{"formula": "B diffusion along the coincidence interface of Ir(111) with Ti-terminated TiN(111)", "case": "matched at 16:13 surface cells, rotated by 13.9°, TiN strained by 0.8% and 0.8%", "xc": "r²SCAN", "remark": "this method missed its lab check; an idealized interface", "energy penalty for substitutional occupancy by B relative to its most stable state there [eV]": 0.92, "interstitial boron energy relative to the most stable boron state there [eV]": 0.00}
{"formula": "diffusion of boron in bulk ruthenium", "xc": "RPBE", "remark": "the same calculation in r2SCAN missed its lab check", "energy penalty for substitutional occupancy by B relative to its most stable state there [eV]": 1.10, "interstitial boron energy relative to the most stable boron state there [eV]": 0.00}
{"formula": "B diffusion along the Ru(0001)/Ti-terminated TiN(111) coincidence interface", "case": "16:13 coincidence cell, rotation angle 13.9°, TiN strained by 0.3% and 0.3%", "xc": "RPBE", "remark": "the same calculation in r2SCAN missed its lab check; an idealized interface", "energy penalty for substitutional occupancy by B relative to its most stable state there [eV]": 0.70, "interstitial boron energy relative to the most stable boron state there [eV]": 0.00}
{"formula": "B diffusion along the Σ11 (332)[1-10] symmetric tilt grain boundary in bcc Mo", "xc": "RPBE", "remark": "the same calculation in r2SCAN missed its lab check", "energy penalty for substitutional occupancy by B relative to its most stable state there [eV]": 0.91, "interstitial boron energy relative to the most stable boron state there [eV]": 0.00}
{"formula": "B solute diffusion along the fcc-Rh Σ7 (321)/[-111] symmetric tilt GB", "xc": "GGA-PBEsol", "remark": "the same calculation in r2SCAN missed its lab check", "energy penalty for substitutional occupancy by B relative to its most stable state there [eV]": 0.99, "interstitial boron energy relative to the most stable boron state there [eV]": 0.00}
{"formula": "B diffusion along the coincidence interface of Ru(0001) with Ta-terminated WC-type TaN(0001)", "case": "16:13 coincidence cell, rotation angle 13.9°, TaN strained by 2.2% and 2.2%", "xc": "GGA-PBEsol", "remark": "the same calculation in r2SCAN missed its lab check; an idealized interface", "energy penalty for substitutional occupancy by B relative to its most stable state there [eV]": 0.92, "interstitial boron energy relative to the most stable boron state there [eV]": 0.00}